Calculated properties

sX-LDA gives monoclinic Rb$_{2}$ZrCl$_{2}$I$_{4}$ [C2/m] (remark: doubtful) an orientationally averaged effective hole mass (harmonic average) of 1.266 mₑ. DFT-HSE06 gives a neutral vacancy on the selenium sublattice in a sheet of PtPd$_{2}$Te$_{3}$Se$_{3}$ (calculated in a cell of 36 atoms) a thickness between the outermost atoms of 2.776 angstrom, a mean outward NN displacement Δr around the defect of 0.036 angstrom and a maximum displacement of a host atom from its unrelaxed position of 0.091 angstrom. DFT-PBEsol gives a neutral boron interstitial in monoclinic Sc$_{3}$InHf$_{2}$N$_{6}$ [Pm] (calculated in a cell of 24 atoms) a density of states within about 0.4 eV of the Fermi energy of 0.229 states/eV per atom. DFT-HSE06 predicts that a tellurium substitutional on iodine in tetragonal SrAcO$_{2}$I [I4mm] (on 1 of 5 sublattice sites) has a computed largest gap near E$_{F}$ of 2.917 eV, a computed gap between the highest occupied and lowest unoccupied levels of 0.960 eV, a total spin magnetic moment of the cell of 1 μB and a maximum spin magnetic moment on a single atom of 0.539 μB. BLYP gives trigonal BaMnPtO$_{6}$ [P312] a maximum spin magnetic moment on a single atom of 1.942 μB. DD-r2SCANH gives tetragonal Ca$_{2}$BeN$_{2}$ [I4/mmm] a computed largest gap near E$_{F}$ of 2.502 eV and a computed gap between the highest occupied and lowest unoccupied levels of 2.502 eV. PBEsol+SOC gives Fe substituting for Al in NiAs-type AlP [P63/mmc] (1 in 18) a density of states within about 0.4 eV of the Fermi energy of 0.261 states/eV per atom, a total spin magnetic moment of the cell of 1.347 μB, a maximum spin magnetic moment on a single atom of 1.378 μB and a maximum absolute m$_{orb}$ over all atomic sites of 0.123 μB. DFT-PBEsol gives a (010)-oriented film of Y$_{2}$IrGe (≈8-Å-thick layer with the outermost Ir substituted by Rh, indices in the ordered crystal's lattice basis) a mean distance to the closest neighbouring atom of 2.662 angstrom, a thickness between the outermost atoms of 6.335 angstrom and a distance from a substituent to the closest unsubstituted atom of the slab of 2.468 angstrom. DFT-HSE06 predicts that a chlorine substitutional on carbon (site 3 of 3) in monoclinic Ta$_{4}$Nb$_{2}$C$_{5}$ [C2/m] (doped with 6.67% chlorine) has a density of states within about 0.4 eV of the Fermi energy of 0.264 states/eV per atom. DFT-PBEsol gives Hf substituting for Mg in MgTe [F-43m] (1 in 16) (remark: doubtful: the moment doesn't fit the electron count, so bands are partly filled on this k-mesh) a total spin magnetic moment of the cell of 1.756 μB and a maximum spin magnetic moment on a single atom of 0.889 μB. HSEsol predicts that a (1 1 0) slab of tetragonal V$_{5}$Cr$_{4}$Ni [P4/mmm] (slab thickness = 8.2 Å) (remark: doubtful: it includes the strain energy of another functional's geometry) has a specific surface energy of 3.27 J m⁻². DFT-r2SCAN gives a neutral hydrogen interstitial in trigonal Ba$_{3}$Sc$_{2}$WO$_{9}$ [P$\bar{3}$m1] (calculated in a cell of 30 atoms) a maximum displacement of a host atom from its unrelaxed position of 0.203 angstrom.